Simulation summary

With r2SCAN, we obtain for Sr₈MgMn₃Ge₈O₄S₂₄ (space group I4̄, no. 82) (remark: the magnetic order is undecided) a magnetization M of 0.10 μ_B/atom.

With r2SCAN, we obtain for fcc iron a magnetization M of 2.81 μ_B/atom. In experiments on Fe (fcc, Fm-3m), the saturation moment per atom is 2.5 μB (film, metastable fcc, epitaxial, high-spin, lattice constant 3.65 A).

With r2SCAN, we obtain for Mn₁₂Ge₅ (space group R32, no. 155) (remark: the magnetic order is undecided) a magnetization M of 0.82 μ_B/atom.

With r2SCAN+rVV10, we obtain for Sc₃PdAl₃Si₂ (space group P6̄2m, no. 189) a magnetization M of 0.00 μ_B/atom.

With r2SCAN+rVV10, we obtain for Sc₃O₄ (space group Cmmm, no. 65) a magnetization M of 0.00 μ_B/atom.

Calculations on Zr₃Bi₂Te (space group Cmcm, no. 63) with r2SCAN+rVV10 yield a magnetization M of 0.00 μ_B/atom.

With r2SCAN, we obtain for VMnP2 (space group Pmc21) (remark: the magnetic order is undecided) a magnetization M of 0.00 μ_B/atom.

Calculations on Ti5Fe4Cu (space group P4/mmm) with r2SCAN (remark: the magnetic order is undecided) yield a magnetization M of 0.04 μ_B/atom.

Calculations on Nd₂Mn₃CuGe₄ (space group P4̄m2, no. 115) with r2SCAN (remark: 4f moments left out) yield a magnetization M of 0.00 μ_B/atom.

With r2SCAN+rVV10, we obtain for Zr2Sb (space group I4/mmm) a magnetization M of 0.00 μ_B/atom.

Calculations on Sr2CaMoO6 (space group P21/c) with HSE06 yield a magnetization M of 0.00 μ_B/atom.

Calculations on Ga₂₄ReB₇N₃₂ (space group P1, no. 1) with r2SCAN yield a magnetization M of 0.00 μ_B/atom.

Calculations on BaPt5As (space group P4/mmm) with r2SCAN yield a magnetization M of 0.00 μ_B/atom.

Calculations on SrLa₃MgAlO₈ (space group Amm2, no. 38) with r2SCAN yield a magnetization M of 0.00 μ_B/atom.

With r2SCAN, we obtain for NaCd₃O₄ (space group Cmmm, no. 65) a magnetization M of 0.12 μ_B/atom.

With r2SCAN+rVV10, we obtain for Ti₃N (space group R3̄c, no. 167) a magnetization M of 0.00 μ_B/atom.

Calculations on Ca₄Mg₃ (space group I4/mmm, no. 139) with r2SCAN yield a magnetization M of 0.00 μ_B/atom.

Calculations on Mg3Pt3Zn2 (space group P63/mcm) with r2SCAN yield a magnetization M of 0.00 μ_B/atom.

With r2SCANh, we obtain for Mg4Hg3ZnSi8P16 (space group I-4) a magnetization M of 0.00 μ_B/atom.

Calculations on Sc₂OsPb (space group Fm3̄m, no. 225) with r2SCAN yield a magnetization M of 0.00 μ_B/atom.

Calculations on Sr₁₀O(PO₄)₆ (space group P3, no. 143) with r2SCAN yield a magnetization M of 0.00 μ_B/atom.

Calculations on SiTe₃ (space group Pnma, no. 62) with r2SCAN+rVV10 yield a magnetization M of 0.00 μ_B/atom.

With r2SCAN+rVV10, we obtain for Ta₃W₂Mo₄ (space group P3̄m1, no. 164) a magnetization M of 0.00 μ_B/atom.

Calculations on Ti₁₀Ge₃As₃ (space group P6̄2m, no. 189) with r2SCAN+rVV10 yield a magnetization M of 0.00 μ_B/atom.

Calculations on Sb2TeS2 (space group R3m) with r2SCAN+rVV10 yield a magnetization M of 0.00 μ_B/atom.

Calculations on GaTi₈N₄ (space group I4/m, no. 87) with LDA yield a magnetization M of 0.00 μ_B/atom.

With r2SCAN, we obtain for Sr₂CuO₂Br (space group R3̄m, no. 166) a magnetization M of 0.00 μ_B/atom.

With r2SCAN, we obtain for PbNd₄Te₃ (space group I4/mmm, no. 139) (remark: 4f moments left out) a magnetization M of 0.00 μ_B/atom.

Calculations on NiTaO₄ (space group I4₁md, no. 109) with r2SCAN+U yield a magnetization M of 0.17 μ_B/atom.

With r2SCAN, we obtain for SrCuBi (space group P6₃/mmc, no. 194) a magnetization M of 0.00 μ_B/atom.

With r2SCAN+rVV10, we obtain for NaInSn₂ (space group P2₁2₁2₁, no. 19) a magnetization M of 0.00 μ_B/atom.

With r2SCAN+rVV10, we obtain for Ta6ReAu (space group Pm-3) a magnetization M of 0.00 μ_B/atom.